compound	symmetry	case	method	remark	result
surface reaction MoO2Cl2_ads → MoO2Cl_ads + Cl_ads on Mo(110) with 10.7 × 10¹⁴ cm⁻² of preadsorbed Si	-	1.12 nm² cell	optB88-vdW//rev-vdW-DF2	the same calculation in rev-vdW-DF2 missed its lab check on clean surfaces' barriers	energy of the transition state relative to the gas-phase reactant -1.86 eV; energy of the transition state less that on the clean surface, both relative to the gas 2.61 eV
gas-phase dissociation PMe2(NHtBu)⁺ → PMe2 + NHtBu⁺ (rearranged)	-	-	ωB97M-V//ωB97X-D3(BJ)	not checked against measurements	dissociation energy at 0 K 0.98 eV
gaseous RhOBr⁻	-	quartet, anion of: bromooxorhodium	ωB97X-D3(BJ)	-	Rh-O distance 1.738 Å; Rh-Br distance 2.512 Å; Br-Rh-O angle 180 degrees
third intermediate in the aqueous cleavage of the Si-Ge bond of SiH(GeH3)2-GeH3 (a cluster model of SiGe) by HF2⁻	-	3 further explicit waters, etchant at 1 mol/L, associative path; at this point: with the bond broken and a new group on the center	B3LYP-D4/C-PCM	-	Si-Ge distance (bond to the leaving group) 6.488 Å
oxygen-deficient Ga-doped rutile TiO2 (2 Ti-site Ga and 1 O vacancy in 8 f.u.)	-	lowest arrangement found, (110) film clamped to the lattice of IrO2, space group P1, the ideal rutile cell's axes a ≤ b	GGA-PBEsol	not checked against measurements; for one orientation of the dopants; undoped rutile TiO2 comes out much too soft; includes local shifts around the defects	mean polar displacement of Ti along a 0.117 Å; mean polar displacement of Ti along b 0.054 Å; mean polar displacement of Ti along c 0.092 Å
gaseous Ti(NH3)	-	name: amminetitanium	r2SCAN-D4//ωB97X-D3(BJ)	the singlet is spin-contaminated, so the true gap is probably about twice this	electronic energy of the singlet relative to the triplet 0.45 eV
cubic gallium arsenide (GaAs)	F-43m	Cu_i at a (110) anti-phase boundary (APB), after sliding sideways from the ideal structure, charge +1	HSE06 on r2SCAN geometries (VASP)	not checked against measurements	segregation energy (on the lowest site in the fault, negative if bound) -0.045 eV
dissociative electron attachment to gas-phase Mo(CO)3(PH3) producing Mo(CO)2(PH3)⁻ and CO	-	-	PBE0-D3(BJ)//ωB97X-D3(BJ)	not checked against measurements	thermochemical threshold energy at 0 K 1.10 eV
amorphous In-Ga-Zn oxide (In:Ga:Zn = 1:3:6)	-	O atom (neighbours Ga at 1.81 Å (which has 3 O), Ga at 2.07 Å (5 O), In at 2.16 Å (5 O), Zn at 2.34 Å (5 O); 3.1 Å from the defect) at an O vacancy (charge +1; the missing O was bonded to 2 Ga and 1 Zn; nearest metals Ga at 1.6 Å, Ga at 1.8 Å, Zn at 2.5 Å, Ga at 3.4 Å and Zn at 3.5 Å)	HSE06 on r2SCAN geometries	a learned potential made the glass; this form is never the stable one in HSE06	net s spin on the atom (in its PAW sphere) 0.002 electrons; net p spin on the atom (in its PAW sphere) 0.067 electrons
gas-phase dissociative electron attachment e⁻ + ZnCpMe → ZnMe + Cp⁻	-	-	PBE0-D3(BJ)//ωB97X-D3(BJ)	not checked against measurements	thermochemical threshold energy at 0 K 1.24 eV
cubic Al-Lu compound Al3Lu	Pm-3m	Al vacancy defect (VAl)	RPBE	the same calculation in r2SCAN missed its lab check on diffusion in compounds	effective formation energy (stoichiometric crystal at 300 °C) 1.12 eV
cubic gallium phosphide	-	P vacancy defect (VP), charge +1, atom: P with 4 Ga at 2.31 to 2.39 Å, 3.9 Å from the defect	PBEsol ΔSCF on r2SCAN geometries	such values missed their lab check, which had only other elements	core-level P 2p binding-energy shift (relative to the perfect crystal) 0.39 eV
amorphous HfO2 between TaN(001) electrodes	-	Hf atom (bonded to 7 O at 2.05 to 2.30 Å; 3.6 Å into the amorphous HfO2 from the electrode's outer plane) in a stack	r²SCAN	one small model of the interface	Bader charge of Hf (ground state) 2.73 e
Al0.75Sc0.25N:B (12.5 cat%), layered hexagonal structure with the layers fixed flat	-	stress-free, one quasi-random Al30Sc12B6N48 cell	HSE06 on r2SCAN+rVV10 geometries	this method missed its lab check	calculated band gap (counting any defect levels) 2.87 eV
C–H bond scission of adsorbed CH to C* and H* on Ru(10-15)	-	-	harmonic transition-state theory on rev-vdW-DF2	this method missed its lab check on barriers	log10 of the forward rate constant in s⁻¹ (200 °C) 5.1; log10 of the forward rate constant in s⁻¹ (300 °C) 6.5; log10 of the forward rate constant in s⁻¹ (400 °C) 7.5; log10 of the backward rate constant in s⁻¹ (300 °C, per site at unit coverages) 5.5
the reaction CF2* → CF* + F* on Cu(111)	-	-	harmonic transition-state theory on optB88-vdW//rev-vdW-DF2	the same calculation in rev-vdW-DF2 missed its lab check on barriers	log10 of the forward rate constant in s⁻¹ (200 °C) 6.3; log10 of the forward rate constant in s⁻¹ (300 °C) 7.5; log10 of the forward rate constant in s⁻¹ (400 °C) 8.4; log10 of the backward rate constant in s⁻¹ (300 °C, per site at unit coverages) 4.8
interstitial B in the stack Mo(110)/amorphous SiO2/Mo(110), with 1.8 additional O/nm²	-	1.7 Å from the electrode's outer plane at interface 1, 8.9×10¹³ per cm²	r²SCAN	one site in one model	number of Bader electrons that the electrode gains from the defect 0.58; length of the B atom's shortest bond, to O 1.39 Å; Bader charge of the B atom 1.21 e
CHCHCHCCCHO(a) → CCHCHCCCHO(a) + H(a) on the Ir(211) facet	-	-	harmonic transition-state theory on RPBE//rev-vdW-DF2	-	log10 of the forward rate constant in s⁻¹ (200 °C) 5.8; log10 of the forward rate constant in s⁻¹ (300 °C) 7.2; log10 of the forward rate constant in s⁻¹ (400 °C) 8.1; log10 of the backward rate constant in s⁻¹ (300 °C, per site at unit coverages) 6.7
slab model of the tetragonal Hf0.5Zr0.5O2 (101) surface (P42/nmc, free-standing, 6 cation layers)	-	indexed on a 3.6 × 3.6 × 5.2 Å cell, Hf and Zr in alternate planes, bare, doped with 2 N for O and 1 O vacancy per 45 Å² cell, dopants in the second cation layer	PBEsol on r2SCAN+rVV10 geometries	not checked against measurements; the doped film is only metastable	solution energy (taking up NH3 and giving off H2O) 2.094 eV per N; change on doping in the vacuum-level step (face near the dopants minus far face) -0.95 eV
a-InGaO (In:Ga = 1:1)	-	In atom (neighbours O at 2.06, 2.07, 2.10 and 2.12 Å; nearest metal Ga at 3.18 Å; 2.13 Å from the defect) at an O vacancy (charge +1; the missing O was bonded to 2 In and 1 Ga; nearest metals Ga at 2.0 Å, In at 2.1 Å, In at 2.2 Å, Ga at 3.7 Å and In at 3.7 Å)	LAK on r2SCAN geometries	not checked against measurements; a learned potential made the glass; the isotropic part lacks core polarization; this form is never the stable one in HSE06	isotropic ¹¹⁵In hyperfine coupling 830 MHz; principal ¹¹⁵In hyperfine value (smallest in size) 801 MHz; principal ¹¹⁵In hyperfine value (middle in size) 806 MHz; principal ¹¹⁵In hyperfine value (largest in size) 884 MHz
N_O in a-In2O3	-	at an O site originally bonded to In at 2.09 Å, In at 2.14 Å, In at 2.17 Å	DD-PBE0	a learned potential made the glass; not checked against measurements, and a related check on crystals missed; a single hole may be bound too weakly; one site in one model	effective correlation energy U -0.21 eV
free-standing (201) slab of antipolar orthorhombic (Pbca) ZrO2 with 8 cation layers	-	indexed on a 10.1 × 5.3 × 5.1 Å cell, with 3 H2O taken up on each face per 75 Å² cell	one-shot HSE06 on r2SCAN+rVV10 orbitals and geometries	this method missed its lab check; sensitive to the arrangement of H; the k-mesh can miss a band edge	ionisation energy (from the bulk band edge, mean of both faces) 7.55 eV
gaseous SiMe3(NCO)	-	name: (isocyanato)trimethylsilane	CCSD(T)//ωB97X-D3(BJ)	not checked against measurements; the ion is at best metastable; a dipole-bound anion wouldn't show in this basis	adiabatic electron affinity -0.59 eV
a-InZnO (In:Zn = 1:2)	-	Zn atom (neighbours O at 1.93, 1.97 and 1.99 Å; nearest metal Zn at 2.85 Å; 1.74 Å from the defect) with the most spin in its sphere at an O vacancy (charge +1; the missing O was bonded to 2 In and 1 Zn; nearest metals Zn at 1.7 Å, In at 2.1 Å, In at 2.1 Å, Zn at 2.9 Å and Zn at 3.2 Å)	r²SCAN	a learned potential made the glass; this form is never the stable one in HSE06	net s spin on the atom (in its PAW sphere) 0.035 electrons; net p spin on the atom (in its PAW sphere) 0.040 electrons; net d spin on the atom (in its PAW sphere) 0.004 electrons